Computed values

According to PBEsol on HSE06 geometries, Mo on C's site in C in Fd-3m (charge -1, spin 1/2, about D2d symmetry, nucleus: Mo with 12 C at 1.86 to 2.59 Å, part of the defect and with the most spin) (remark: not checked against measurements) has a molybdenum-95 NQCC of -4.96 MHz.